Computed values

[HSE] amorphous In-Ti-O (In:Ti = 5:1) (remark: a learned potential made the glass; not checked against measurements): average effective mass of electrons = 0.302 m_e
[r²SCAN] amorphous In-Ga-Sn-Zn oxide (In:Ga:Sn:Zn = 2:1:1:2) (remark: a learned potential made the glass; not checked against measurements): average effective mass of electrons = 0.214 m_e, ion-clamped dielectric constant = 4.30, density = 6.36 g/cm³
[TASK] amorphous In-Al-Zn oxide (In:Al:Zn = 3:1:2) (remark: a learned potential made the glass; not checked against measurements): average effective mass of electrons = 0.295 m_e
[HSE] amorphous In-Y-O (In:Y = 5:1) (remark: a learned potential made the glass; not checked against measurements): average effective mass of electrons = 0.262 m_e